DFT results

PBEsol predicts that bromine on the fluorine site (1-fold site) in CsSbF4 (space group #5) (substituted fraction x = 1/16) has a ΔE_sub of 2.29 eV.
PET-OMat-S+D3(BJ) (machine-learned potential) predicts that Br substituting for I in BiSeI (space group Pnma) (1 in 8) has a ΔE_sub of -0.29 eV.